| Crystal | Symmetry | Case | Method | E_strained − E_unstrained [meV per atom] | Mean in-plane stress σ∥ (positive = tensile) [GPa] |
|---|---|---|---|---|---|
| ZrWCoSi2 | I-4m2 | -1.5% biaxial strain in the (001) plane | MACE-MPA-0 (machine-learned potential) | 4.275 | -2.982 |